Within r2SCAN meta-GGA, Ge₂TeS₃ in No. 5 is found to have a cell volume per atom of 27.5 Å^3/atom. Sr₃BaO₈ in No. 71 was studied in SevenNet-l3i5+D3(BJ) (machine-learned potential), where its cell volume per atom equals 14.8 Å^3/atom.